DFT results

We ran GGA-PBEsol on the band of the Hf-O stretch of OH bonded to Hf (one mode per cell) at the reacting site after the step Hf-O-H* + SiH3(NiPr2) → Hf-O-SiH3* + HNiPr2 (earlier: HfCl4 binds at O-H and loses Cl as HCl, then H2O replaces the grafted group's Cl with OH, releasing HCl (three times)) on alpha-cristobalite SiO2 (101) surface carrying 4.9 × 10¹⁴ single silanols/cm² (1.6 nm² cell) (remark: not checked against measurements; the product may have lower forms; less sure, as it couples to atoms that were held) and found that its infrared intensity (per cell, field normal to the surface) is 0.1 km/mol.
We ran transition-state theory on r²SCAN+rVV10 on (cyclopentadienyl)tris(dimethylamido)hafnium adsorbed on a full inhibitor layer of hexafluoroacetylacetone (enol) (bound by Hhfac + OH* → C5HO2F6* + H2O; 2.5 per nm²) on amorphous HfO2 film surface with an areal OH density of 6.7/nm² (1.19 nm² cell, gas at 10 Pa) (remark: not checked against measurements; one patch of a glass that a learned potential made; with estimated vibrations) and found that its log10 of the equilibrium fractional coverage by the intact molecule, ignoring reactions (250 °C) is -8.9.
We ran binary-encounter-Bethe (BEB) theory on Hartree-Fock orbitals with an ωB97M-V threshold on gaseous Al(CH2tBu)Cl2 (name: dichloro(neopentyl)aluminium) (remark: not checked against measurements) and found that its total electron-impact ionization cross section at 100 eV is 20.7 Å², its total electron-impact ionization cross section at 200 eV is 16.2 Å², its total electron-impact ionization cross section at 500 eV is 9.35 Å² and its total electron-impact ionization cross section at 1000 eV is 5.63 Å².
When an In atom (bonded to 5 O at 2.07 to 2.20 Å) in low-density amorphous InGaZnO4 (5.53 g/cm³) (defect-free, quenched sample 8) is calculated with r²SCAN (remark: such values missed their lab check, which had only other elements; a learned potential made the glass), the quadrupole coupling C_Q of ¹¹⁵In is 46 MHz and the field-gradient asymmetry η is 0.33.
We ran PBEsol on HSE06 geometries on the Ge_Si–Va_Si complex in Si (charge +1, spin 1/2, about Cs symmetry, nucleus: Si with 3 Si at 2.34 to 2.37 Å and 1 Ge at 2.40 Å, 5.99 Å from the atom with the most spin) (remark: sensitive to the k-mesh; the isotropic part lacks core polarization) and found that its isotropic ²⁹Si hyperfine coupling a is -14.2 MHz and its axial ²⁹Si hyperfine coupling b (A∥ = a + 2b) is -4.88 MHz.
When the bcc Mo(110) / 7.2 F atoms per nm² / hcp Ru(0001) junction (listed from the bottom up, matched at 14:15 surface cells, strained by up to 1.4%, each crystal's close-packed rows turned from the last one's by 11°) is calculated with r²SCAN (remark: an idealized interface), the net Bader charge per area of the F is -5.2 e/nm².
When cleavage through a sheet of Cr on Cu sites in the (111) plane of Cu [Fm-3m] (4.52 Cr per nm² or 1 per 4 primitive cells of the plane, neutral cell, cut between atomic planes 2.06 Å apart) is calculated with r²SCAN+rVV10 on r²SCAN geometries (remark: not checked against measurements), the relaxed work of separation (both faces together) is 3.66 J/m².
We ran rev-vdW-DF2 on CH3CCH/Al3Sc(111) with mixed Al/Sc termination and found that its zero-point energy change on adsorption is 0.04 eV, its net Bader charge on the adsorbate is -1.58 e, its work function change on adsorption (one adsorbate per 1.16 nm²) is -0.21 eV and its highest harmonic wavenumber of the adsorbate is 2979 cm-1.
We ran PBE0-D3(BJ)//ωB97X-D3(BJ) on the gas-phase dissociation InMeI → InMe + I (remark: not checked against measurements) and found that its bond dissociation energy at 0 K is 1.79 eV.
When the reaction CH3CHCH2N(CH3)CH3* → CH3CHCHN(CH3)CH3* + H* on Ni/Si-terminated NiSi(111) is calculated with r²SCAN+rVV10//rev-vdW-DF2 (remark: not checked against measurements), the reaction energy (each species adsorbed separately) is -0.27 eV.
We ran PW6B95-D3(BJ)//ωB97X-D3(BJ) on the product complex of the gas-phase protolysis Rh(C2H4)2Cp + N2H4 → Rh(NH2NH)(C2H4)2 + CpH (singlet) (remark: not checked against measurements) and found that its enthalpy at 298 K relative to the separated reactants is 79.7 kJ/mol.
We ran LDA on N-doped anatase TiO2 (2 N on O sites and 1 O vacancy per 16 formula units) (lowest arrangement found, stress-free, space group Pm, the ideal anatase cell's axes a ≤ b, single domain at 0 K and fixed strain) (remark: the same calculation in r2SCAN+rVV10 missed its lab check) and found that its mean static permittivity is 37.2, its static permittivity along a is 40.9, its static permittivity along b is 45.1 and its static permittivity along c is 25.6.
We ran ωB97M-V//r²SCAN+rVV10 on the reaction O-H* + GeCl4 → O-GeCl3* + HCl on amorphous Al2O3 film surface with an areal OH density of 7.2/nm² (1.11 nm² cell) (remark: not checked against measurements; one patch of a glass that a learned potential made; the slab has a lower form) and found that its reaction energy (from the separated reactants to the adsorbed products) is -0.78 eV, its reaction energy (from the separated reactants to the separated products) is -0.38 eV and its desorption energy of the gaseous product is 0.40 eV.
We ran RPBE//r²SCAN+rVV10 on a full inhibitor layer of thiophene (bound by thiophene → C4H4S*) on clean Ru(0001) (1.57 nm² cell, 2.5 molecules per nm²) (remark: r2SCAN+rVV10 missed its lab check on layers' densities and losses; a denser layer of further products may form) and found that its mean reaction energy per molecule is -1.52 eV and its reaction energy of putting back the most weakly held molecule is -0.23 eV.
We ran PBEsol on HSE06 geometries on N on O's site next to interstitial H in rutile SnO2 [P42/mnm] (charge +1, spin 1/2, about Cs symmetry, nucleus: Sn with 5 O at 2.03 to 2.07 Å and 1 N at 2.13 Å, 2.13 Å from the atom with the most spin) (remark: a lower, rearranged state exists; the isotropic part lacks core polarization) and found that its isotropic ¹¹⁹Sn hyperfine coupling a is 262 MHz and its axial ¹¹⁹Sn hyperfine coupling b (A∥ = a + 2b) is 6.72 MHz.
We ran r²SCAN ΔSCF on HSE06 geometries on an O atom (bonded to 2 Zr at 2.10 to 2.20 Å and 2 Hf at 2.28 to 2.42 Å; 2.1 Å from the defect's centre; 2.5 Å into the orthorhombic Hf0.5Zr0.5O2 from the interface) at an O vacancy (charge +2; 3.0 Å into the orthorhombic Hf0.5Zr0.5O2 from the interface) in a stack of orthorhombic Hf0.5Zr0.5O2(100) film on an amorphous SiO2 substrate (remark: atoms' shifts narrowly missed their lab check; one small model of the interface; the alloy is an ordered stand-in) and found that its core-level O 1s binding-energy shift (relative to the same atom without the defect) is 0.39 eV.
When a Zn atom (bonded to 4 O; 3.48 Å from the defect) at an O vacancy holding two H (charge 0; as two H on metals; the missing O was bonded to 3 In and 1 Zn; nearest metals Zn at 1.9 Å, In at 2.1 Å, In at 2.2 Å, In at 2.7 Å and Zn at 3.2 Å) in amorphous In-Zn oxide (In:Zn = 1:1) is calculated with r²SCAN (remark: such values missed their lab check; a learned potential made the glass), the quadrupole coupling C_Q of ⁶⁷Zn is 16.5 MHz and the field-gradient asymmetry η is 0.66.
We ran optB86b-vdW on r²SCAN geometries on Ru in solid solution in Nb2N [P-31m, #162] (rich limits set by the pure elements or spontaneous vacancies, ignoring other compounds) (remark: the same calculation in r2SCAN missed its lab check; this route is in doubt) and found that its equilibrium activation energy of diffusion by Nb vacancies, from its most stable site (Nb-rich) is 5.57 eV and its equilibrium activation energy of diffusion by Nb vacancies, from its most stable site (N-rich) is 3.99 eV.
We ran rev-vdW-DF2 on the band of the Si-H stretch of SiH bonded to two C and Si (one mode per cell) at the reacting site after the step CH3(g) + H* → CH4(g) (at a surface Si atom) on H-covered 3C-SiC(001)-2×1 (1.5 nm² cell) (remark: not checked against measurements; the product may have lower forms) and found that its infrared intensity (per cell, field normal to the surface) is 11 km/mol.
When one He atom in vitreous Al2SiO5 (at one cell's lowest site, centred 2.62 Å from the nearest atom of the undisturbed glass, closest contact He to O 2.64 Å, at rest) is calculated with r²SCAN+rVV10 (remark: a learned potential made the glass), the Bader charge of He is -0.02 e, the largest displacement of an atom of the glass is 0.03 Å and the strain energy of the glass is 0.00 eV.
When wurtzite AlN with 50% Y on the cation sublattice (stress-free, one quasi-random Al24Y24N48 cell, uniform polarization reversal through the layered hexagonal structure) is calculated with GGA-PBEsol, the spontaneous polarization (half the charge switched along c) is 82.1 μC/cm².
When gaseous PHF⁺ (singlet, cation of: fluorohydridophosphorus) is calculated with ωB97X-D3(BJ), the harmonic wavenumber (mode 1 of 3 in ascending order) is 1026 cm-1, the harmonic wavenumber (mode 2 of 3 in ascending order) is 1043 cm-1 and the harmonic wavenumber (mode 3 of 3 in ascending order) is 2396 cm-1.
We ran RPBE on rescaled rev-vdW-DF2 geometries on Ti in place of one Si atom 4.6 Å below the Si/Ti-terminated C54-TiSi2(131) surface (axes a < b < c) (remark: the same calculation in rev-vdW-DF2 missed its lab check on pure metals) and found that its substitution energy (Ti taken from solid Ti, Si returned to solid Si) is 0.84 eV.
We ran r²SCAN on an O atom (bonded to 2 In and 1 Ga; 3.84 Å from the defect) at interstitial H (charge -1; as a hydroxyl; nearest metals Ga at 2.4 Å, Zn at 2.4 Å, Ga at 2.6 Å, In at 2.8 Å and Zn at 2.9 Å) in amorphous In-Ga-Zn-O (In:Ga:Zn = 2:2:1) (remark: such values missed their lab check; a learned potential made the glass; it may ionize in a larger cell; metals trap two of the electrons, and in HSE06 such forms are almost never as stable as charge +1) and found that its quadrupole coupling C_Q of ¹⁷O is 5.37 MHz and its field-gradient asymmetry η is 0.27.